{"formula": "UIr2Ge2", "sg": "I4/mmm", "case": "+2% biaxial strain in the (001) plane", "xc": "r2SCAN", "remark": "not the ground state", "electronic DOS in a window of about ±0.2 eV centered on the Fermi energy [states/eV per atom]": 0.652, "spin polarization around the Fermi energy [%]": 37.73, "highest spin moment of any atom [μB]": 2.493, "E_strained − E_unstrained [meV atom⁻¹]": 12.95, "average in-plane stress (σ_xx + σ_yy)/2 (tensile > 0) [GPa]": 5.644}
{"formula": "Ta2NbS6", "sg": "#162", "case": "using the Ta2CrS6 cell parameters", "xc": "MS0", "electronic DOS in a window of about ±0.2 eV centered on the Fermi energy [states/eV per atom]": 0.479}